Computed values

| Crystal | Space group | Case | Functional | Remark | Result |
|---|---|---|---|---|---|
| Ti2Ru | P-3m1, trigonal | - | r²SCAN+rVV10 | - | average DOS within approximately ±0.2 eV of the Fermi level 0.617 states/eV per atom; near-EF spin polarization 6.12 %; largest local magnetic moment (spin contribution) 1.264 μB |
| WCu3 | Pmm2, orthorhombic | - | HSE06 hybrid DFT | - | average DOS within approximately ±0.2 eV of the Fermi level 0.430 states/eV per atom; mean magnitude of the group velocity on the Fermi surface 4.008 10⁵ m/s |
| AuZn | P-6m2 | - | HSE06 hybrid DFT | - | average DOS within approximately ±0.2 eV of the Fermi level 0.336 states/eV per atom |
| Hf3Ru2Pd | P4/mmm | - | optB88-vdW | - | average DOS within approximately ±0.2 eV of the Fermi level 0.604 states/eV per atom |
| In3SbTe2 | Immm | at 1.5 GPa | r²SCAN+SOC | - | average DOS within approximately ±0.2 eV of the Fermi level 0.271 states/eV per atom |
| ZrAgAl | P-6m2 | +1.5% uniaxial strain along [0001] | SOGGA | - | average DOS within approximately ±0.2 eV of the Fermi level 0.671 states/eV per atom; mean magnitude of the group velocity on the Fermi surface 3.706 10⁵ m/s; ΔE vs. the undeformed cell 0.630 meV atom⁻¹; uniaxial stress (+ tensile, − compressive) 1.268 GPa |
| PtAuAl2 | Fm-3m, cubic | on the lattice of PtPdAl2 | r2SCAN meta-GGA | - | average DOS within approximately ±0.2 eV of the Fermi level 0.220 states/eV per atom; mean magnitude of the group velocity on the Fermi surface 12.30 10⁵ m/s |
| LaCo2B2 | I4/mmm, tetragonal | at 3 GPa | DFT (PBEsol) | - | average DOS within approximately ±0.2 eV of the Fermi level 0.427 states/eV per atom; direction-averaged Drude plasma frequency 3.994 eV; in-plane Drude plasma frequency 3.610 eV; c-axis Drude plasma frequency 4.668 eV; ρ × λ (directional average) 13.45 10⁻¹⁶ Ω m²; ab-plane ρ × λ 15.93 10⁻¹⁶ Ω m² |
| SrCaRh4Sn4 | Cmmm, orthorhombic | +3% uniaxial strain along [001] | TM | - | average DOS within approximately ±0.2 eV of the Fermi level 0.487 states/eV per atom |
| CaCuMgSi2 | I-4m2, tetragonal | - | HSE06 hybrid DFT | - | average DOS within approximately ±0.2 eV of the Fermi level 0.162 states/eV per atom; isotropic shear modulus μ (Hill approximation) 49.33 GPa; Hill-averaged Young's modulus 119.7 GPa; elastic constant C11 120.1 GPa; elastic constant C12 43.05 GPa; elastic constant C13 36.61 GPa |
| PtCu2Al | P4/mmm | - | r2SCAN meta-GGA | - | average DOS within approximately ±0.2 eV of the Fermi level 0.369 states/eV per atom; mean magnitude of the group velocity on the Fermi surface 6.919 10⁵ m/s; isotropic shear modulus μ (Hill approximation) 64.05 GPa; Hill-averaged Young's modulus 172.0 GPa; elastic constant C11 237.3 GPa; elastic constant C12 180.0 GPa |
| HfTi2O | Cmmm | - | DFT (PBEsol) | - | average DOS within approximately ±0.2 eV of the Fermi level 0.503 states/eV per atom; mean magnitude of the group velocity on the Fermi surface 3.350 10⁵ m/s; isotropic shear modulus μ (Hill approximation) 100.8 GPa; Hill-averaged Young's modulus 250.6 GPa; isotropic Poisson ratio (VRH) 0.243; longitudinal wave velocity of the polycrystalline aggregate 5.900 km s⁻¹ |
| Hf2RhAu3 | P4mm, tetragonal | -0.5% uniaxial strain along [110] | DFT-LDA | - | average DOS within approximately ±0.2 eV of the Fermi level 0.462 states/eV per atom; ΔE vs. the undeformed cell 0.405 meV atom⁻¹; uniaxial stress (+ tensile, − compressive) -1.451 GPa |
| BaMgCu2 | R3m | - | DFT (PBEsol) | - | average DOS within approximately ±0.2 eV of the Fermi level 0.545 states/eV per atom; mean magnitude of the group velocity on the Fermi surface 4.711 10⁵ m/s; isotropic shear modulus μ (Hill approximation) 15.23 GPa; Hill-averaged Young's modulus 40.00 GPa; elastic constant C11 74.37 GPa; elastic constant C12 32.07 GPa |
| Ba2SrRuO6 | I4/m | -1.5% biaxial strain in the (001) plane | r2SCAN meta-GGA | not the ground state | average DOS within approximately ±0.2 eV of the Fermi level 0.403 states/eV per atom; near-EF spin polarization 99.99 %; largest local magnetic moment (spin contribution) 1.178 μB; ΔE vs. the undeformed cell 3.886 meV atom⁻¹; mean in-plane normal stress in the tension-positive convention -2.999 GPa |
| HfRu2Ti | P4/mmm | - | rSCAN | - | average DOS within approximately ±0.2 eV of the Fermi level 0.223 states/eV per atom |